First-principles data

When gaseous VO2⁻ (anion of: vanadium dioxide) is calculated with ωB97M-V//ωB97X-D3(BJ), the spin multiplicity of the ground state is 3.

When the reaction O-H* + Ru(C6H6)(chd) → O-Ru(chd)(C6H6·H)* (Ru(C6H6)(chd) = (benzene)(1,3-cyclohexadiene)ruthenium) on amorphous Al$_{2}$O$_{3}$ with 7.2 OH/nm² (A = 1.11 nm² per cell) is calculated with HSE06-D3(BJ)//r2SCAN+rVV10 (remark: not checked against measurements; one patch of a glass that a learned potential made; the slab has a lower form), the ΔE$_{r}$ for forming the adsorbed products from the non-interacting reactants, with the surface annealed is -0.14 eV.

We ran HSE06-D3(BJ) on r2SCAN+rVV10 geometries on a parallel bilayer of MoSe2 sliding from AbA BcB to AbA CaC stacking (at +4% biaxial strain, sites lettered from the bottom, anions in capitals) (remark: not checked against measurements) and found that its electrostatic potential step change (top − bottom, in vacuum) is 122.0 mV and its half the magnitude of the change in 2D out-of-plane polarization on switching is 0.540 pC/m.

When a nitrogen-on-oxygen substitution in ZnO (charge +2, spin 1/2, about Cs symmetry, nucleus: Zn with 4 O at 1.92 to 2.00 Å, 2.68 Å from the atom with the most spin) is calculated with r2SCAN on HSE06 geometries (remark: this charge is never the stable one; the isotropic part lacks core polarization), the a$_{iso}$(⁶⁷Zn) is -6.35 MHz and the ⁶⁷Zn anisotropic hyperfine constant b (A∥ = a + 2b) is -0.58 MHz.

We ran RPBE on the Si adatom on the CrB-type ZrSi(001) surface with mixed Si/Zr termination (ideal bulk termination) (remark: the same calculation in r2SCAN missed its lab check on pure metals' adatoms; this ideal face wouldn't be stable in equilibrium) and found that its migration barrier along [100] is 1.09 eV and its migration energy barrier transverse to [100] is 1.93 eV.

We ran HSE06 ΔSCF on r2SCAN geometries on an In atom (neighbours O at 2.12, 2.16, 2.16, 2.19, 2.29 and 2.39 Å; nearest metal Ga at 3.13 Å; 2.61 Å from the defect) at interstitial H (charge +1; as a hydroxyl; nearest metals In at 2.4 Å, In at 2.6 Å, In at 2.7 Å, In at 2.7 Å and Ga at 2.9 Å) in In-Ga-O in the amorphous phase (In:Ga at. ratio 2:1) (remark: not checked against measurements; a learned potential made the glass; without the cell's charged background, about 0.2 eV higher per unit of positive charge) and found that its core-electron binding energy shift ΔCEBE of In 3d from the In mean in the defect-free film is 0.31 eV.

We ran HSE06 hybrid DFT on K$_{4}$P$_{3}$ in Cmcm (structure optimized with r2SCAN, axes chosen so that c > b > a) (remark: without dispersion, so weakly bound layers or chains may lie too far apart) and found that its Fermi velocity averaged over the Fermi surface is 3.72 ×10⁵ m/s.

When the Σ21 (541)[-111] symmetric tilt grain boundary in bcc Fe is calculated with DFT (PBEsol) (remark: the same calculation in r2SCAN missed its lab check), the interfacial energy of the grain boundary is 1.739 J m⁻².

When the fifth transition state in the aqueous cleavage of the Si-O bond of Si(OH)F2-OSiH3 (a cluster model of SiO2) by HF2⁻ with NH4⁺ (3 further explicit waters, etchant at 1 mol/L, its parts already together, associative path; at this point: Si-O breaks) is calculated with ωB97M-V/SMD//B3LYP-D4, the WBI(Si–O_leaving) is 0.08, the IAO charge on the central Si atom is 2.03 e and the q$_{IAO}$(leaving O) is -0.90 e.

We ran CCSD(T)//PBE0-D3(BJ) on the gas-phase reaction Al(NMe2)3 → Al(NMe2)2 + NMe2 (remark: not checked against measurements) and found that its bond dissociation enthalpy, ΔH_298 is 390.0 kJ mol⁻¹.

We ran r2SCAN+rVV10 on an N atom (bonded to 2 C and Ta; N-C 1.45 Å, N-Ta 2.08 Å) of intact adsorbed Ta(NMe2)5 on clean (111) surface of iridium (at a coverage of 0.98/nm²) (remark: partly dissociated, with a bond stretched by over 18%) and found that its vertical position with respect to the top non-H surface atom prior to adsorption is 4.5 Å.

When the solution-phase equilibrium C$_{3}$H$_{5}$O$_{3}$⁻ + [Zn(H$_{2}$O)$_{6}$]²⁺ ⇌ [Zn(C$_{3}$H$_{5}$O$_{3}$)(H$_{2}$O)$_{5}$]⁺ + H$_{2}$O (solvent: water) (ligand, in any protonation state: L-lactate) is calculated with PBE0-D3(BJ)/SMD//B3LYP-D4 with 12 explicit outer waters (remark: the same calculation in ωB97M-V/SMD missed its lab check; the method's mean absolute error on like measurements is 2.2 log units), the common logarithm of the equilibrium binding constant at 25 °C is 4.7.

When the gas-phase reaction SnH3(OiPr) → SnH2 + iPrOH is calculated with ωB97M(2)//PBE0-D3(BJ) (remark: not checked against measurements), the ΔH$_{rxn}$ at 298 K is 98.2 kJ mol⁻¹.

We ran r2SCAN+rVV10 on one H2 molecule in Ga$_{2}$O$_{3}$ (amorphous) (at the transition state in the bottleneck of one simulation cell, within a ring of 5 Ga and 5 O, centered 1.58 Å from the nearest atom of the unperturbed glass, shortest contact H···O 1.95 Å) (remark: a learned potential made the glass; bonds of the glass change; for the intact gas, which may also react with the glass) and found that its harmonic vibrational frequency of the guest's highest mode with the glass atoms frozen is 4260 cm⁻¹, its 2nd highest harmonic frequency of the guest (host atoms fixed) is 960 cm⁻¹, its 3rd highest harmonic frequency of the guest (host atoms fixed) is 810 cm⁻¹, its 4th highest guest harmonic frequency in the frozen-host approximation is 730 cm⁻¹ and its 5th highest guest harmonic frequency in the frozen-host approximation is 470 cm⁻¹.

We ran ωB97M-V/SMD//B3LYP-D4 with 12 explicit outer waters and a learned potential's vibrations on the aqueous conversion of [Ce(C2H5O7P2)(OH)(H2O)4]⁻ (capped trigonal prismatic, doublet, ligand bound by 2 phosphoryl O, protonated at alcohol O and phosphoryl O) to [Ce(C2H5O7P2)(OH)(H2O)3]⁻ (octahedral, doublet, ligand bound by 2 phosphoryl O, protonated at alcohol O and phosphoryl O) (balanced by liquid water; ligand, in any protonation state: 1-hydroxyethane-1,1-diphosphonate) (remark: not checked against measurements; unsure by about 10 kJ/mol) and found that its ΔG° at 25 °C is 27.0 kJ mol⁻¹.

When a Ga atom (neighbours O at 1.91, 1.94, 1.94, 1.94 and 2.03 Å; nearest metal Ga at 2.87 Å; 2.43 Å from the defect) at an O vacancy (charge +1; the missing O was bonded to 2 Ga; nearest metals Ga at 1.9 Å, Ga at 2.4 Å, Zn at 2.7 Å, Ga at 2.9 Å and Zn at 3.0 Å) in a-InGaZnO (In:Ga:Zn = 1:4:1) is calculated with HSE06 on r2SCAN geometries (remark: a learned potential made the glass; this form is never the stable one in HSE06), the s-projected atomic spin population (PAW sphere) is 0.003 electrons, the α minus β p-electron population in the atom's PAW sphere is 0.006 electrons and the d contribution to the atomic spin moment inside the PAW sphere is 0.004 electrons.

We ran r2SCAN molecular dynamics on one impact of a neutral 15 eV Ar atom on fluorinated monoclinic HfO$_{2}$(-111) surface with 18.3 F atoms per nm² (incidence ⊥ surface, F 1.14 Å off the incident axis at height 1.0 Å, Hf 1.30 Å off it at depth 0.5 Å, slab T = 0 K, depth from the top host atom (+ below, − above)) (remark: one trajectory, not a mean) and found that its projectile depth at 1.3 fs is -4.02 Å, its projectile depth at 8.9 fs is -3.37 Å, its projectile depth at 16.7 fs is -2.72 Å, its projectile depth at 25.1 fs is -2.09 Å, its projectile depth at 35.6 fs is -1.49 Å and its projectile depth at 52.1 fs is -0.94 Å.

We ran LAK on r2SCAN geometries on a Zn atom (bonded to 5 O; to 6 O without the defect; 3.25 Å from the defect) at interstitial H (charge +1; as a hydroxyl; nearest metals Ga at 2.4 Å, In at 2.6 Å, Ga at 2.8 Å, Ga at 2.9 Å and Zn at 3.0 Å) in amorphous InGaZnO4 (remark: such values missed their lab check; a learned potential made the glass; includes a lasting rearrangement of the glass) and found that its QCC C_Q for Zn-67 is 20.4 MHz.

We ran r2SCAN+rVV10//rev-vdW-DF2 on the reaction Ta((CH3)3CN)(NH3)* → Ta((CH3)3CNH)(NH2)* on N-terminated ε-TaN(10-11) (remark: the same calculation in rev-vdW-DF2 missed its lab check; a much lower path may exist) and found that its barrier height from the adsorbed reactant to the transition state is 1.31 eV.

When orthorhombic Pca2_1 Hf$_{0.5}$Zr$_{0.5}$O$_{2}$ with Al and Ga on 3.12% and 3.12% of the cation sites and compensating V_O on 1.56% of the O sites (unstressed, disorder represented by a single Hf$_{15}$Zr$_{15}$AlGaO$_{63}$ quasirandom cell) is calculated with r2SCAN meta-GGA (remark: not checked against measurements), the a is 5.263 Å, the b is 5.034 Å and the lattice constant c is 5.070 Å.

When CH$_{3}$* dissociation to CH$_{2}$* + H* on Ni-terminated δ-Ni$_{2}$Si(100) (cell axes ordered b < a < c) is calculated with RPBE//rev-vdW-DF2 (remark: not checked against measurements), the reaction energy E$_{rxn}$, non-interacting separate adsorbates is 0.47 eV.

We ran RPBE//rev-vdW-DF2 on MoO$_{2}$NBr(ad) → MoO$_{2}$N(ad) + Br(ad) on β-Mo$_{2}$N(001) (Mo/N-terminated) and found that its barrier height from the adsorbed reactant to the transition state is 0.03 eV.

When the cyclo-CH$_{2}$CHCHCHCHCH adsorption structure on Rh(211) is calculated with rev-vdW-DF2, the nearest surface Rh distance from adsorbate C is 2.14 Å and the r$_{max}$(C–C), adsorbate-internal bonds is 1.52 Å.

We ran optB88-vdW//r2SCAN+rVV10 on the reaction Ru(EtCp)(NC4H4) → Ru(EtCp)* + NC4H4* (Ru(EtCp)(NC4H4) = (ethylcyclopentadienyl)(pyrrolyl)ruthenium) on bare Ru(0001) (1.01 nm² cell) (remark: r2SCAN+rVV10 missed its lab check on barriers; a higher saddle may lie on the way; crowded by its periodic images; the adsorbed molecule has a nearly broken bond) and found that its surface reaction barrier starting from the adsorbed state is 0.73 eV.

We ran r2SCAN+rVV10 on the molybdenum interstitial in t-Te and found that its Bader charge of the Mo atom in charge state +3 is 0.79 e and its Bader charge of the Mo atom in charge state +2 is 0.78 e.

We ran r2SCAN+rVV10 on wz-AlN with a cation-site Sc concentration of 50% (zero external stress, random alloy modelled by one Al$_{24}$Sc$_{24}$N$_{48}$ SQS, no domain walls) and found that its elastic tensor component C$_{11}$ is 287 GPa, its elastic tensor component C$_{12}$ is 167 GPa, its elastic tensor component C$_{13}$ is 141 GPa, its elastic tensor component C$_{33}$ is 124 GPa and its elastic tensor component C$_{44}$ is 118 GPa.

When perovskite-phase SrTiO$_{3}$ with Sr and O vacancies (1 and 1, respectively, per 8 formula units) (most stable configuration found, cell and ions fully relaxed, Cm symmetry) is calculated with DFT (PBEsol) (remark: not checked against measurements), the lowest optical phonon frequency at q = 0 (38-atom cell, no non-analytic correction) is 36 cm⁻¹ and the maximum optical phonon frequency at Γ (38-atom cell, LO–TO splitting neglected) is 899 cm⁻¹.

We ran r2SCAN meta-GGA on a Si dangling bond (backed by three Si, a model of the Pb1 centre) near the interface of SiO$_{2}$ on a Si(001) substrate (in the silicon, 0.7 Å away from interface 2) (remark: one site in one model; shallow levels aren't counted) and found that its thermodynamically stable charge state with the Fermi level at the Si valence band maximum is 0.00 e and its q at E$_{F}$ = E$_{CBM}$ of Si is -1 e.

We ran r2SCAN + T-matrix and Boltzmann transport on a hydrogen-on-carbon substitution in 3C-SiC in F-43m (charge state +1, off-site H (interstitial–vacancy-like), free-carrier scattering neglected, defect concentration 1×10²⁰ cm⁻³) (remark: this method missed its lab check on dopants that give free carriers; the defect's scattering is probably a little low; may not be converged in the phonon mesh) and found that its κ$_{L}$ (300 K, boundary MFP 20 nm) is 28.2 W/(m K), its κ$_{L}$ (300 K, boundary MFP 100 nm) is 56.1 W/(m K) and its κ$_{L}$ (300 K, boundary MFP 1000 nm) is 84.5 W/(m K).

We ran ωB97M-V//ωB97X-D3(BJ) on the gas-phase dissociation Al(iPr)Cl⁻ → AlCl⁻ + iPr (remark: not checked against measurements) and found that its energy of dissociation at 0 K is 2.53 eV.

We ran RPBE//rev-vdW-DF2 on *MoO$_{2}$Cl → *MoOCl + *O on t-MoSi$_{2}$(112) (tetragonal phase, Si-terminated) (remark: the surface itself rearranges; the saddle has no imaginary mode on a rigid slab) and found that its barrier height from the adsorbed reactant to the transition state is 0.99 eV.

When an O atom (bonded to 1 In and 2 Ga; 3.11 Å from the defect) at an O vacancy (charge 0; the missing O was bonded to 1 In, 1 Ga and 1 Zn; nearest metals Ga at 1.5 Å, In at 1.7 Å, Zn at 2.0 Å, Ga at 3.1 Å and Zn at 3.5 Å) in a-InGaZnO (In:Ga:Zn = 2:1:1) is calculated with LAK on r2SCAN geometries (remark: such values missed their lab check; a learned potential made the glass), the ¹⁷O QCC (C_Q) is 3.79 MHz.